DFT results

optB88-vdW//rev-vdW-DF2 gives *Al(C2H5)3 + *RuCl2(CO)3 → *Al(C2H5)3Cl + *RuCl(CO)3 on Al-terminated RuAl(100) (remark: this method puts whole depositions too far uphill; a pose with a barely broken bond is lower) an energy change of the surface reaction, each species adsorbed on its own of -0.44 eV.

optB88-vdW//r2SCAN+rVV10 gives the reaction aniline → NHPh* + H* (by N-H scission) on W(110) (clean surface) (simulation cell cross-section 1.13 nm²) (remark: not checked against measurements) a reaction energy with the products still adsorbed and the surface annealed, referenced to the separated reactants of -3.14 eV.